{"formula": "the first transition state in the aqueous cleavage of the Ga-As bond of Ga(OH)2(H2O)-AsH2 (a cluster model of GaAs) by H3PO4", "case": "6 further explicit waters, etchant at 1 mol/L, a path on which the metal first binds the new group; at this point: Ga-O forms", "xc": "B3LYP-D4/C-PCM", "Ga(central)–As(leaving) bond length [angstrom]": 2.410, "absolute value of the imaginary frequency [1/cm]": 54, "Ga-O distance (forming bond) [angstrom]": 2.643, "angle θ between the incipient bond and the bond to the leaving group (LG) [degrees]": 82}
{"formula": "product complex of the vapor-phase ligand redistribution AlH(CH3)2 + Al(C2H5)3 → AlH(C2H5)(CH3) + Al(C2H5)2(CH3)", "case": "singlet state", "xc": "PBE0-D3(BJ)//ωB97X-D3(BJ)", "remark": "not checked against measurements", "relative enthalpy at 298 K (vs. separated reactants) [kJ/mol]": -126.9}
{"formula": "gas-phase reaction MoO2(NMe2)2 → MoO2H(NMe2) + MeN=CH2", "xc": "transition-state theory on r2SCAN-D4//PBE0-D3(BJ)", "remark": "not checked against measurements", "log10 of the high-pressure-limit rate constant in s⁻¹ at 200 °C": -8.3, "log10 of the high-pressure-limit rate constant in s⁻¹ at 300 °C": -4.6, "log10 of the high-pressure-limit rate constant in s⁻¹ at 400 °C": -1.9}
{"formula": "amorphous SiO2 with 4.1×10¹⁴ OH/cm²", "case": "inhibitor layer of benzaldehyde (bound by benzaldehyde + H* → C7H7O*), 1.45 nm² of surface per supercell", "xc": "ωB97M-V//r2SCAN+rVV10", "remark": "r2SCAN+rVV10 missed its lab check on layers' densities and losses; one patch of a glass that a learned potential made; the slab has a lower form; this layer may not form", "saturation coverage θ_sat (filled until no sites remain or further molecules gain over 0.5 eV less than the first) [molecules per nm²]": 3.4}
{"formula": "the gas-phase reaction AlH2(hfac) → AlH(hfac) + H", "case": "hfac: hexafluoroacetylacetonate", "xc": "a collision-limit estimate on CCSD(T)//PBE0-D3(BJ) with Lindemann falloff", "remark": "not checked against measurements", "log10 of the upper limit to the rate constant in s⁻¹ at 300 °C in 100 Pa of N2": -8.0}
{"formula": "Zr2InC MAX phase", "sg": "P63/mmc, hexagonal", "case": "relaxed using the r2SCAN functional", "xc": "r2SCAN+SOC + Boltzmann transport with a constant mean free path", "remark": "the same calculation in r2SCAN missed its lab check; the mean Hall coefficient's sign depends on the scattering that is assumed; so anisotropic that a polycrystal's value can lie far from the mean", "ordinary low-field Hall coefficient RH for B ∥ a at 295 K (negative for electrons) [×10⁻¹⁰ m³/C]": -0.442, "ordinary part of the weak-field Hall coefficient at 295 K for H//c (RH < 0 if electron-like) [×10⁻¹⁰ m³/C]": 4.29, "ordinary Hall coefficient R0 in the weak-field limit at 295 K, averaged over directions (negative for electron-like carriers) [×10⁻¹⁰ m³/C]": 1.14}
{"formula": "a C dangling bond (backed by three Si) near the interface of SiO2 on the polar faces of 4H-SiC (model 4)", "case": "0.8 Å into the 4H-SiC from interface 2, the C face, (000-1), of 4H-SiC against SiO2, total charge 0, reaction: C• + H2 → C-H + H", "xc": "DFT-HSE06", "remark": "one path at one site in one model; the reactants have a lower arrangement; the products have a lower arrangement; this method missed its lab check", "reaction energy ΔEr (EFS − EIS) [eV]": -0.37}
{"formula": "reaction Ru(CH2CHCHCH2)(PhEt)* → Ru(PhEt)* + CH2CHCHCH2* on Ru(10-11)", "case": "PhEt: ethylbenzene", "xc": "r2SCAN+rVV10//rev-vdW-DF2", "remark": "this method puts whole depositions too far uphill", "reaction energy with each species adsorbed separately [eV]": -0.11}
{"formula": "NH2/NH3-terminated AlN(0001), with NH2 on 3/4 and NH3 on 1/4 of the topmost Al atoms", "case": "tetraisopropoxohafnium adsorbed, supercell area 1.00 nm², p_gas = 10 Pa", "xc": "transition-state theory on ωB97M-V//r2SCAN+rVV10", "remark": "not checked against measurements; crowded by its periodic images; the polar slab has an unscreened field", "log10 of the equilibrium fractional coverage by the intact molecule at 250 °C, ignoring reactions": -2.5}
{"formula": "H/Si0.5Ge0.5(100)-(2×1) with two H per dimer, one on each atom", "case": "surface Ge atom (bonded to H, Si and Ge, and to In of the adsorbate; 0.2 Å above the adsorbate-free surface's top heavy atom; one of 2 alike) beside reacted InMe3 (split into CH3In (on Ge) and 2 × CH3 (on Si)), surface coverage 0.82 nm⁻²", "xc": "r2SCAN+rVV10", "remark": "one random arrangement of the alloy; other products may be lower", "r(Ge-H) [angstrom]": 1.55, "r(Ge-Si) [angstrom]": 2.37, "internuclear distance of the germanium-germanium bond [angstrom]": 2.51, "d(Ge–In_ads) [angstrom]": 2.73}
{"formula": "gas-phase dissociation Ti(tBu)Cl3 → Ti(tBu)Cl2 + Cl", "xc": "B2GP-PLYP-D3(BJ)//ωB97X-D3(BJ)", "remark": "not checked against measurements", "BDE at 0 K [eV]": 4.49}
{"formula": "SiI2CH3(ads) → SiICH3(ads) + I(ads) on Si-terminated tetragonal MoSi2(112)", "xc": "optB88-vdW//rev-vdW-DF2", "remark": "not checked against measurements", "reaction energy with each species adsorbed separately [eV]": -0.34}
{"formula": "β-silicon nitride", "case": "silicon–vacancy complex (Si_N–Vac_N), first N site 3-coordinate by Si, mean 1.73 Å, second N site 3-coordinate by Si, mean 1.74 Å, spin-only moments 0 μB (charge +2) and 1 μB (charge +1), charge +1 in a higher-lying local minimum", "xc": "DFT-HSE06", "remark": "such values missed their lab check", "energy released on relaxing charge state +2 from the equilibrium geometry of charge state +1 to its own [eV]": 0.94, "Huang–Rhys S of the final charge state +2 after a vertical transition at the geometry of charge state +1": 21, "ħΩ (charge +2, +2/+1 configuration coordinate) [meV]": 38, "energy released on relaxing charge state +1 from the equilibrium geometry of charge state +2 to its own [eV]": 0.95, "Huang–Rhys S of the final charge state +1 after a vertical transition at the geometry of charge state +2": 21, "ħΩ (charge +1, +2/+1 configuration coordinate) [meV]": 38}
{"formula": "Ir(111) with adsorbed CNC(CH3)NCHO", "xc": "rev-vdW-DF2", "net adsorbate charge (Bader partitioning of the electron density) [e]": -0.62, "work function change upon adsorption at one adsorbate per 1.03 nm² [eV]": -1.31, "largest harmonic frequency of the adsorbed species [1/cm]": 3069}
{"formula": "amorphous Al2O3 with 7.2×10¹⁴ OH/cm²", "case": "tetrakis(dimethylamido)zirconium adsorbed, 1.11 nm² of surface per supercell", "xc": "optB88-vdW//r2SCAN+rVV10", "remark": "not checked against measurements; crowded by its periodic images; includes a surface proton's move; one patch of a glass that a learned potential made; the slab has a lower form", "adsorption energy for molecular (undissociated) adsorption, negative if favorable [eV]": -2.25}
{"formula": "HfO2:Be (3.12 cat%) in the monoclinic P21/c phase with compensating V_O on 1.56% of sites", "case": "fully relaxed Hf31BeO63 supercell, one special quasi-random structure", "xc": "DFT (LDA)", "remark": "not checked against measurements", "E − E_Pca2_1 [meV per formula unit]": -56.3}
{"formula": "ferroelectric Pca2_1 Hf0.5Zr0.5O2(001) film sandwiched between Al(110) electrodes under short-circuit conditions", "case": "8 cation planes thick, ordered alloy, fcc Al strained to fit the film, abrupt single-domain model, polarization counted from cubic fluorite, at the interface that the polarization points away from", "xc": "r2SCAN+rVV10", "remark": "not checked against measurements; the electrode is strained by up to 6.9%; an electrode reconstructed", "density of atomic contacts across the interface between film-side O and electrode-side Al [per nm²]": 13.9, "minimum O(film)–Al(electrode) interatomic distance d_min [angstrom]": 1.76, "avg. contact length, film O to electrode Al [angstrom]": 1.86, "density of atomic contacts across the interface between film-side Hf and electrode-side Al [per nm²]": 8.8, "minimum Hf(film)–Al(electrode) interatomic distance d_min [angstrom]": 2.88, "avg. contact length, film Hf to electrode Al [angstrom]": 3.14}
{"formula": "La/Al co-doped ZrO2 (6.25/6.25 cat.%, antipolar o-phase, Pbca) with 3.12% of its O sites vacant for charge balance", "case": "fully relaxed Zr28La2Al2O62 supercell, one special quasi-random structure", "xc": "r2SCAN+rVV10", "average AIM (Bader) charge of La [e]": 2.14, "average AIM (Bader) charge of Zr [e]": 2.68, "average AIM (Bader) charge of Al [e]": 2.59, "average AIM (Bader) charge of O [e]": -1.36}
{"formula": "aluminum (Al)", "sg": "Fm-3m, cubic", "case": "substitutional gold (Au_Al)", "xc": "RPBE", "remark": "the same calculation in PBEsol missed its lab check", "Ω_rel [Å^3]": 0.0, "slope of the defect formation energy versus biaxial strain in the (111) plane (tensile positive) [meV/%]": 0, "∂E_form/∂ε for [100] uniaxial loading with free lateral relaxation, tensile strain positive [meV/%]": 0}
{"formula": "I-transfer step from adsorbed MoOI2 to the Mo(321) surface, MoOI2* → MoOI* + I*", "xc": "rev-vdW-DF2", "TS Mo···I distance (bond cleavage) [angstrom]": 4.05, "absolute value of the transition-state imaginary frequency, frozen slab [1/cm]": 24, "Q_ads^TS (Bader, net) [e]": -1.54, "ZPE correction to the forward barrier [eV]": 0.00}
{"formula": "rutile-phase TiO2 with 1 substitutional Hf on the Ti sublattice per 8-formula-unit supercell", "case": "(001) epitaxial film at a biaxial misfit strain of -2%, C2/m phase", "xc": "HSE06 on r2SCAN+rVV10 geometries", "remark": "not checked against measurements", "calculated VBM–CBM gap [eV]": 3.6}
{"formula": "the gas-phase oxidative addition Ru(C6H6) + NH3 → RuH(C6H6)(NH2)", "xc": "transition-state theory with Eckart tunneling on ωB97M-V//ωB97X-D3(BJ) (ωB97X-V for some structures)", "remark": "this method missed its lab check on rates; needs a change of spin, so may be far slower; may be far slower at low pressure", "log10 of the reactive fraction of collisions (spin-triplet route, 100 °C, infinite-pressure limit)": -6.0, "log10 of the reactive fraction of collisions (spin-triplet route, 200 °C, infinite-pressure limit)": -5.5, "log10 of the reactive fraction of collisions (spin-triplet route, 300 °C, infinite-pressure limit)": -5.1, "log10 of the reactive fraction of collisions (spin-triplet route, 400 °C, infinite-pressure limit)": -4.8}
{"formula": "wurtzite beryllium oxide", "case": "phosphorus interstitial (P_i)", "xc": "DFT-r2SCAN", "remark": "this charge state isn't settled", "phosphorus Bader net charge at a total defect charge of +5 [e]": 3.90, "phosphorus Bader net charge at a total defect charge of +1 [e]": 0.68, "phosphorus Bader net charge at a total defect charge of 0 [e]": -0.04, "phosphorus Bader net charge at a total defect charge of -1 [e]": -0.78}
{"formula": "isolated system of one neutral argon atom and one neutral gallium atom", "case": "lowest electronic state identified", "xc": "scalar-relativistic r2SCAN", "highest occupied molecular orbital energy at a separation of 1.1 Å [eV]": -2.47, "highest occupied molecular orbital energy at a separation of 1.2 Å [eV]": -2.49, "highest occupied molecular orbital energy at a separation of 1.3 Å [eV]": -2.51, "highest occupied molecular orbital energy at a separation of 1.4 Å [eV]": -2.54, "highest occupied molecular orbital energy at a separation of 1.5 Å [eV]": -2.56, "highest occupied molecular orbital energy at a separation of 1.6 Å [eV]": -2.59}